| Formula | Space group | Method | Remark | Energy of mixing from Ba3SrTa2O9 and Pb3SrTa2O9 in the P63/m structure [meV/atom] |
|---|---|---|---|---|
| Ba5PbSr2Ta4O18 | P-6 | HSE | doubtful: the cell and its end members may not have kept one structure | 8.506 |